Within r2SCAN meta-GGA, TiBe2Ge (space group I4/mmm) is found to have a formation enthalpy of -0.15 eV/atom. Within r²SCAN+rVV10, Sc2MgK2S5 (space group R3m) is found to have a formation enthalpy of -1.96 eV/atom.